Simulation summary

When tetragonal AuLaO in P4/nmm is calculated with HSE, the computed band gap is 0.33 eV.
We ran HSE on rhombohedral CoI3O9 in R-3 and found that its computed band gap is 2.65 eV.
We ran HSE on monoclinic Na3KSi4 in Cc and found that its computed band gap is 1.67 eV.
We ran r2SCAN+rVV10 on Cr2S2IBr in Pmm2 and found that its computed band gap is 0.79 eV.